Formula; Case; Theory; Remark; Quadrupole coupling C_Q of ¹⁷O [MHz]; Field-gradient asymmetry η
low-density a-InGaZnO4 model with ρ = 4.75 g·cm⁻³; "O atom (bonded to 1 In, 1 Ga and 1 Zn; 3.59 Å from the defect) at interstitial H (charge -1; as H on metal; nearest metals In at 1.7 Å, In at 3.0 Å, Ga at 3.2 Å, In at 3.3 Å and Zn at 3.6 Å)"; DFT-r2SCAN; "such values missed their lab check; a learned potential made the glass; usually not the lowest form at this charge"; -4.98; 0.82